Simulation summary

When interstitial Ir in amorphous NbN (relaxed from the largest voids, site-averaged) is calculated with RPBE on r2SCAN geometries (remark: the same calculation in r2SCAN missed its lab check; a learned potential made the glass; other atoms move most in some hops; an estimate, as the glass settled further at some sites; the glass settled further at some sites; single hops understate the barrier to diffusion), the insertion energy at the transition state of the easiest hop, with respect to bulk Ir is 2.57 eV.
When an extra Zr atom in amorphous Ni60Nb40 (relaxed from the largest voids, mean over sites) is calculated with r2SCAN (remark: not checked against measurements; a learned potential made the glass; other atoms move most in some hops), the insertion energy at the transition state of the easiest hop, with respect to bulk Zr is 2.46 eV.